Calculated properties

Y6PdPtAg4 [I4/mmm] | DFT (LDA) | electronic density of states near the Fermi level (within about 0.4 eV) 0.753 states/eV per atom
BC8 Si, O_i^{×} defect, 32-atom cell, from the pure elements | DFT (PBEsol) (remark: doubtful) | defect formation energy -3.07 eV
TiMo6Co [C2/m], neutral Ti-on-Mo antisite (next to 2 Co, 10 Mo and 2 Ti), 24-atom cell, from the pure elements | SevenNet-l3i5 (machine-learned potential) | defect formation energy -0.76 eV
A15 Nb3Au, In_Au defect, 1 in 8 | hybrid DFT (HSE06) | electronic density of states near the Fermi level (within about 0.4 eV) 0.926 states/eV per atom
Cs2Ga2As2O [C2/m], (110) slab, 3.8 Å film | DFT (LDA) | E_vac − E_VBM 3.17 eV
Sc2Ag3Ga2 [Cmmm] | HISS | theoretical bandgap energy 0.00 eV
Nb5Ge [Cmmm], (010) slab, 6.8 Å film | DFT (r2SCAN) | average nearest-neighbour interatomic distance 2.783 Å | film thickness (nucleus to nucleus) 4.356 Å | shortest interatomic distance 2.779 Å
Si3C2 [Imm2] | PET-OMat-S (machine-learned potential) | E_f -0.02 eV atom⁻¹